TiAlN2 (I41/amd), vacancy-mediated osmium diffusion, ordered compound, not a random alloy, X_N–V_N pair (X = migrating atom) by RPBE on r2SCAN geometries (remark: the same calculation in r2SCAN missed its lab check; diffusion in real samples may be far faster) → activation energy of diffusion with equilibrium vacancies, referenced to N2 5.12 eV
AlCl3 adsorbed on Al-terminated RuAl(100) precovered with 1.9 tmm per nm², 1.07 nm² cell, tmm: trimethylenemethane by rev-vdW-DF2 → minimum bond length from adsorbed-species aluminum to surface ruthenium 2.49 Å, minimum Al-Al bond length between adsorbate and surface 2.71 Å, minimum bond length from adsorbed-species chlorine to surface aluminum 2.40 Å, maximum Al-Cl bond length within the adsorbate 2.31 Å
amorphous InGaZnO_x (In/Ga/Zn molar ratio 10/1/1), O atom (neighbours Ga at 1.85 Å (which has 5 O), In at 2.08 Å (5 O), In at 2.11 Å (5 O)), melt-quench model no. 7, without defects, 1 eV smearing, energy calibration from the experimental ZnO peak position by LAK with a full core hole on r2SCAN geometries (remark: such values missed their lab check; a learned potential made the glass) → O K-edge XANES onset energy at σ = 0.25 Mb 531.87 eV, center of mass of the O K-edge XAS spectrum between 528 and 548 eV 538.50 eV, oxygen K-edge absorption peak energy (1st of 2 peaks) 534.1 eV, O K-edge NEXAFS peak energy (2nd peak out of 2) 536.5 eV
clean rutile TiO2(110) surface, surface Ti atom (bonded to 5 O, and to N of the adsorbate; 1.2 Å below the adsorbate-free surface's top heavy atom; one of 2 alike) beside reacted Hf(NMe2)4 (split into C6H18HfN3 (on O and Ti) and C2H6N (on Ti)), at a coverage of 0.87/nm² by r2SCAN ΔSCF on r2SCAN+rVV10 geometries (remark: its lab check passed, but had no case like this; other products may be lower; less sure, as electrons probably drifted into a level that the hole pulls down; less sure for a transition metal in a compound) → Ti 2p3/2 relative binding energy (substrate line set to zero) 0.03 eV, final-state contribution to the Ti 2p3/2 core-level shift relative to the substrate peak -0.14 eV
silicon carbide (SiC) (P63mc), cleavage on the (0001) plane, 6H polytype, cleaved between atomic layers 1.89 Å apart, giving one Si-terminated and one C-terminated surface by r²SCAN → cohesive stress at a rigid separation of 0.15 Å 35.2 GPa, cohesive stress at a rigid separation of 0.3 Å 51.4 GPa, cohesive stress at a rigid separation of 0.45 Å 57.0 GPa, cohesive stress at a rigid separation of 0.52 Å 57.5 GPa, cohesive stress at a rigid separation of 0.6 Å 57.0 GPa, cohesive stress at a rigid separation of 0.8 Å 52.8 GPa
one Nb atom on free-standing monolayer 1H-MoTe2 with O in place of one Te of the upper face, at its deepest site by r2SCAN+rVV10 → nearest-neighbor Nb–Te distance 2.72 Å
wurtzite aluminum nitride, V_N-H_i complex, q = -2, point group Cs by RPBE at r2SCAN's lattice → interatomic distance d_H–Al from the defect H, averaged over 2 adjacent Al atoms 1.634 Å
barium zirconate (BaZrO3) (Pm-3m), cubic perovskite, ideal tensile test along [100], cell free to relax under zero stress in the other components by RPBE → σ_true (tension, ε = 1%) 2.20 GPa, σ_true (tension, ε = 2.5%) 5.10 GPa
amorphous InGaZnO_x (In/Ga/Zn molar ratio 4/1/1), O atom (bonded to 3 In and 1 Zn; 2.86 Å from the defect) at an O vacancy (charge +2; the missing O was bonded to 2 In and 1 Zn; nearest metals In at 2.3 Å, Zn at 2.4 Å, In at 2.6 Å, Zn at 2.9 Å and In at 3.1 Å) by HSE06 on r2SCAN geometries (remark: such values missed their lab check; a learned potential made the glass) → ¹⁷O NMR quadrupolar coupling parameter C_Q -1.84 MHz
bare Rh(111), band of the symmetric C-H stretch of CH3 bonded to C (the higher in wavenumber of 2 such; one mode per cell) at the reacting site after the step ZnEt2 → ZnEt* + Et*, 1.0 nm² cell by rev-vdW-DF2 (remark: the product may have lower forms) → average length of the stretching bonds 1.105 Å
Ru(10-11) slab with a single Ta-for-Ru substitution at 4.4 Å depth by rev-vdW-DF2 (remark: this method missed its lab check on pure metals) → substitution energy of Ta for Ru relative to bulk Ta and bulk Ru -0.75 eV
one adsorbed Al atom on an Pt(100) substrate by RPBE (remark: the same calculation in r2SCAN+rVV10 missed its lab check on barriers) → hopping barrier along the easiest diffusion direction 1.272 eV, exchange diffusion barrier with a surface atom 0.372 eV
aqueous cleavage of the In-O bond of In(OH)2(H2O)-OZn(OH)(H2O)2 (a cluster model of an oxide of In, Ga, Zn or Sn, such as IGZO or ITO) by oxalic acid, 1 M etchant, 3 more waters treated explicitly, bond from the metal to the incoming group forms first by PBE0-D3(BJ)/SMD//B3LYP-D4 (remark: this method missed its lab check; the change with temperature is unreliable; the metal has fewer neighbors than in many solids, so may react far more easily than its film; the metal may hold too few waters; ωB97M-V's barriers on metals are below measured ones; forms with a further bridge, which can be much lower, were left out) → log10 of the per-bond transition state theory rate in s⁻¹ at 80 °C in 1 M etchant 6.4
pristine (010) facet of β-phase Ga2O3, N atom (in C2H6N; bonded to 2 C, and to 2 Ga of the surface) of the adsorbed product of the step Hf(NMe2)4 → Hf(NMe2)3* + NMe2*, at a coverage of 0.73/nm² by PBEsol ΔSCF on r2SCAN+rVV10 geometries (remark: not checked against measurements; the surface is metastable, as it has a lower form; the product may have lower forms) → N 1s binding energy shift relative to N bonded to 2 C and one Hf in gas-phase TDMAH 1.91 eV
P-4m2 phase of InAlP2 in which beryllium substitutes for 12.5% of the indium atoms (1.4×10²¹ dopants per cm³), ordered alloy, periodic dopants in charge state q = 0, undoped lattice parameters from r2SCAN, w/o SOC by LAK on r2SCAN geometries (remark: not checked against measurements) → conduction valley energy at k = 0.21·Z (from Γ) relative to the CBM in the undoped host 0.137 eV, change on doping in the energy of the conduction valley at 0.21 of the way from Γ to Z relative to the band edge -0.029 eV, energy of the R conduction valley above the CBM, undoped host 0.324 eV, Δ(ER − E_CBM) of the conduction valley at R on doping -0.030 eV
amorphous gallium zinc oxide with an atomic Ga:Zn ratio of 2:1, O atom (bonded to 2 Ga and 1 Zn; 3.57 Å from the defect) at interstitial H (charge +1; as a hydroxyl; nearest metals Ga at 2.4 Å, Zn at 2.5 Å, Ga at 2.5 Å, Ga at 2.6 Å and Zn at 3.3 Å) by r²SCAN (remark: not checked against measurements; a learned potential made the glass; without the cell's charged background, about 0.2 eV higher per unit of positive charge; with the core hole its sign may differ) → initial-state O 1s core-level shift (CLS) from the mean O binding energy in the defect-free film 0.24 eV, ΔEB(O 1s, initial state) with respect to the same site in the defect-free cell 0.20 eV
gas-phase dissociation TiCl3(Me-amd)⁺ → TiCl2(Me-amd) + Cl⁺, Me-amd: N,N'-dimethylacetamidinato by ωB97M-V//ωB97X-D3(BJ) (remark: not checked against measurements) → D(0 K) 7.96 eV
amorphous In-Zn oxide (In:Zn = 1:2), O atom (bonded to 2 In and 2 Zn; 3.60 Å from the defect) at interstitial H (charge +1; as a hydroxyl; nearest metals Zn at 2.5 Å, Zn at 2.6 Å, Zn at 2.6 Å, Zn at 2.7 Å and Zn at 2.9 Å) by r²SCAN (remark: such values missed their lab check; a learned potential made the glass) → ¹⁷O NMR quadrupolar coupling parameter C_Q 2.35 MHz, quadrupolar asymmetry parameter ηQ 0.59
wurtzite AlN with C on 2.08% of the anion sites and O on 2.08% of the anion sites, stress-free, Al48CN46O cell, uniform polarization reversal through the layered hexagonal structure by LDA (remark: the same calculation in r2SCAN+rVV10 missed its lab check; real films switch at far lower fields) → intrinsic switching field from the maximum slope of the energy path, forward 27.3 MV/cm, ideal coercive field from the steepest point of the switching energy profile, backward 27.3 MV/cm
amorphous In-Ga-Zn oxide (In:Ga:Zn = 1:4:1), O atom (bonded to 1 In, 1 Ga and 1 Zn; 2.94 Å from the defect) at interstitial H (charge -1; as H on metal; nearest metals Zn at 1.7 Å, In at 1.8 Å, Ga at 2.8 Å, Ga at 2.9 Å and Ga at 3.4 Å) by r²SCAN (remark: not checked against measurements; a learned potential made the glass; usually not the lowest form at this charge; without the cell's charged background, about 0.2 eV higher per unit of positive charge; with the core hole its sign may differ) → initial-state O 1s core-level shift (CLS) from the mean O binding energy in the defect-free film -0.29 eV, ΔEB(O 1s, initial state) with respect to the same site in the defect-free cell -0.22 eV
aqueous [MoO3(C6H5O3)(H2O)]⁻, distorted octahedral, singlet, ligand bound by 1 carbonyl O and 1 phenolic O; ligand, in any protonation state: maltolate by ωB97M-V/SMD//B3LYP-D4 with no outer waters → Mo charge in Knizia's intrinsic atomic orbital scheme 1.79 e, intrinsic atomic orbital charge on the maltolate ligand -0.49 e, average IAO charge per oxo ligand -0.80 e, IAO fragment charge of coordinated H2O 0.08 e, IAO charge on the most positive H 0.420 e
H/Si(111) at 1 ML coverage (one H atop each surface Si), band of the C-C stretch of CH3 bonded to C (mixed with the rock of CH3 bonded to C; the higher in wavenumber of 2 such; 3 modes per cell) at the reacting site after the step Si-H* + Hf(NEtMe)4 → Si-Hf(NEtMe)3* + HNEtMe, lateral cell size 1.2 nm² by rev-vdW-DF2 (remark: not checked against measurements; the product may have lower forms) → absolute IR intensity A per cell (E-field perpendicular to the surface) 0.6 km/mol
silver (Ag) (Fm-3m), vacancy-mediated silicon diffusion, on the Ag sublattice, in a pair with one Ag vacancy by r²SCAN → QTAIM charge of Si in the ground-state configuration 0.02 e, magnetic moment of the silicon atom in the minimum-energy configuration 0 Bohr magnetons, relaxation volume Ω_rel of the lowest-energy state -8.9 Å³, minimum Si-Ag distance in the ground state 2.80 Å
boron arsenide (BAs) (F-43m), under [100] uniaxial compressive stress by r²SCAN → lateral strain ε_lat normal to the plane containing the load axis and [010] at 0.8% longitudinal compressive strain 0.2 %, lateral strain ε_lat normal to the plane containing the load axis and [010] at 2% longitudinal compressive strain 0.4 %, lateral strain ε_lat normal to the plane containing the load axis and [010] at 4% longitudinal compressive strain 0.9 %, lateral strain ε_lat normal to the plane containing the load axis and [010] at 6% longitudinal compressive strain 1.4 %, lateral strain ε_lat normal to the plane containing the load axis and [010] at 8% longitudinal compressive strain 2.0 %, lateral strain ε_lat normal to the plane containing the load axis and [010] at 10% longitudinal compressive strain 2.6 %
α-cristobalite SiO2(101) at a hydroxyl coverage of 4.9 nm⁻² (one OH per silanol Si), reaction Zn-O-H* + SiCl4 → Zn-O-SiCl3* + HCl (next cycle's ligand exchange; following O-H* + ZnMe2 → O-ZnMe* + CH4 and then O-ZnMe* + H2O → O-Zn(OH)* + CH4; the grafted Zn is bonded to one O and one OH of the surface), periodic cell with a 1.63 nm² cross section by r2SCAN+rVV10 (remark: this method missed its lab check on barriers; a higher saddle may lie on the way; other bonds change too) → barrier height above an intermediate 1.24 eV, barrier height measured from the separated reactants -0.24 eV, barrier for the reverse step from an intermediate 1.28 eV
reaction Ni(tmeda)Cl2* + Al(CH3)2* → Ni(tmeda)Cl* + Al(CH3)2Cl* on Ni(111), tmeda: tetramethylethylenediamine by harmonic transition-state theory on optB88-vdW//rev-vdW-DF2 (remark: the same calculation in rev-vdW-DF2 missed its lab check on barriers; a bond is so stretched that an adsorbate may be little more than its pieces; a pose with a barely broken bond is lower; the path may rise further; only an estimate, as no saddle converged) → base-10 logarithm of the per-site reverse rate constant in s⁻¹ at 300 °C and unit coverages 5.3
reaction ScCp3* + H* → ScCp2* + CpH* on Sc/Si-terminated ScSi(010) (axes c < a < b) by r2SCAN+rVV10//rev-vdW-DF2 (remark: the same calculation in rev-vdW-DF2 missed its lab check; an adsorbate's ring lies on the surface, and has nearly left its metal; the barrier may be far too high, as the path may not begin at the reactant's lowest pose; only an estimate, as no saddle converged) → E_act vs. separately adsorbed reactants 1.01 eV
heavily rhenium-doped ZnO (P63mc, 2.78% of the zinc replaced, 1.2×10²¹ dopant atoms/cm³), periodic array of neutral dopants, undoped r2SCAN lattice, site symmetry 1, no SOC by LAK on r2SCAN geometries (remark: not checked against measurements; another form is close in energy, and other methods may prefer it) → calculated average energy of the lowest majority-spin Re d gap state above the VB edge 0.19 eV, calculated bottom of the lowest majority-spin Re d level in the gap (above the valence band edge) 0.17 eV, calculated top of the lowest majority-spin rhenium d state in the gap, referenced to the valence band top 0.20 eV, occupancy of the lowest-lying majority-spin Re d gap state 100 %, share on Re of the lowest majority-spin Re d level in the gap 59 %
m-hafnia, W_Hf-V_Hf complex, total magnetic moment 0 μB for q = 0 and 1 μB for q = -1 by HSE (remark: one charge is never the lowest (negative U); one vibration describes it poorly; such values missed their lab check) → effective harmonic phonon energy of the q = 0 potential energy curve in the 0/-1 configuration coordinate diagram 60 meV, Huang–Rhys factor in charge state -1, starting from the geometry of charge state 0 92, effective harmonic phonon energy of the q = -1 potential energy curve in the 0/-1 configuration coordinate diagram 32 meV
RuTi (Pm-3m), vacancy-mediated germanium diffusion, Ti sublattice, paired with V_Ti, rich limits at the elemental references or the onset of spontaneous vacancy formation, other compounds not considered by r²SCAN (remark: this method missed its lab check; an upper bound; diffusion in real samples may be far faster) → Ea for diffusion, equilibrium cv, Ru-rich 4.84 eV, Ea for diffusion, equilibrium cv, Ti-rich 6.54 eV
interstitial nitrogen just below the Al/Ni-terminated (110) surface of NiAl, adsorbate density 10.0 N nm⁻² (7/cell), lowest-energy position of the weakest-bound atom for depths from 2.15 to 4.3 Å, remaining adsorbates on the surface by RPBE on rescaled rev-vdW-DF2 geometries (remark: the same calculation in rev-vdW-DF2 missed its lab check on pure metals; the layer reconstructs the surface, and other reconstructions may be lower; reference state: metastable, as a structure with a displaced host atom lies over 1 eV lower) → energy difference ΔE with respect to N at the surface adsorption site 1.09 eV
free-standing (-111) slab of monoclinic (P21/c) Hf0.5Zr0.5O2 with 6 cation layers, Sc-doped on Hf sites, 2 Sc and 1 O vacancy per 44 Å² cell, Hf and Zr alternating by plane, bare, dopants in the outermost cation layer by r2SCAN+rVV10 (remark: not checked against measurements; the k-mesh can miss a band edge) → E_vac − E_VBM at the surface closest to the dopants 6.00 eV, IP (far surface) 6.84 eV, electron affinity of the surface near the dopants 2.06 eV, electron affinity (E_vac − EC), far face 2.90 eV, calculated electronic band gap (counting any surface states) 3.94 eV